First-principles data

- Al2GePtSr (I4mm): r2SCAN meta-GGA Sr 4d PDOS at EF (states/eV/Sr atom) 0.25, Pt 5d PDOS at EF (states/eV/Pt atom) 0.18, Al 3p PDOS at EF (states/eV/Al atom) 0.22, Ge 4s PDOS at EF (states/eV/Ge atom) 0.013, Ge 4p PDOS at EF (states/eV/Ge atom) 0.31
- Yb3PbO (Pm-3m): r2SCAN meta-GGA rigidity modulus 48.9 GPa, E 118 GPa, negative ratio of transverse to axial strain 0.20, volumetric mass density 11.2 g cm⁻³, bulk modulus B 66.3 GPa, universal anisotropy index A^U 0.01